| crystal | symmetry | method | elastic shear modulus [GPa] | elastic modulus (E) [GPa] | Poisson's coefficient ν | volumetric mass density [g/cm³] | bulk modulus (K) [GPa] | elastic anisotropy index Aᵁ |
|---|---|---|---|---|---|---|---|---|
| MoW₂V | F-43m, cubic | r2SCAN | 121 | 317 | 0.31 | 14.1 | 279 | 0.21 |